{"formula": "Na2MnSnBr6", "sg": "R3", "case": "neutral Na-on-Sn antisite, 40-atom cell, from the pure elements", "xc": "SevenNet-l3i5 (machine-learned potential)", "ΔEf [eV]": -1.67}
{"formula": "BaSrRu2O6", "sg": "I-42m", "case": "Sb substituting for Ru, 1 in 6", "xc": "PBEsol", "average DOS within approximately ±0.4 eV of the Fermi level [states/eV per atom]": 0.516, "spin polarisation in the vicinity of the Fermi level [%]": -10.37, "total spin moment per cell [μ_B]": 6.355, "largest local spin magnetic moment μ_spin [μ_B]": 0.941}
{"formula": "Ca₂YCu₉", "sg": "C2/m", "case": "neutral vacancy on the Cu sublattice (site 2 of 3), 36-atom cell", "xc": "r2SCAN", "average DOS within approximately ±0.4 eV of the Fermi level [states/eV per atom]": 0.503}
{"formula": "ordered TiCl₁.₅I₁.₅", "sg": "Amm2", "xc": "LDA", "average DOS within approximately ±0.4 eV of the Fermi level [states/eV per atom]": 0.967, "largest local spin magnetic moment μ_spin [μ_B]": 0.000}
{"formula": "AuCu₂Zn", "sg": "I-4m2", "xc": "HSEsol", "calculated band gap [eV]": 0.00}
{"formula": "SrMg₆Ga₂", "sg": "P4/mmm", "case": "neutral vacancy on the Sr sublattice, 36-atom cell, from the pure elements", "xc": "PET-OMat-S (machine-learned potential)", "ΔEf [eV]": 2.72}
{"formula": "Ti₄NbGe₃", "sg": "I4/mcm", "case": "(100) facet, 10.0 Å film", "xc": "HISS", "remark": "doubtful: it includes the strain energy of another functional's geometry", "specific surface energy [J/m^2]": 2.35}
{"formula": "Ag3ZnIn8", "sg": "Pm-3m", "case": "(111) surface, 3.8 Å film", "xc": "TASK", "work function [eV]": 3.83}